Calculated properties

- beta-CoAl: optB88-vdW (remark: doubtful: the cell and its end members may not have kept one structure) enthalpy of mixing ΔH$_{mix}$ with respect to pure Fm-3m aluminum and Fm-3m cobalt -638.4 meV per atom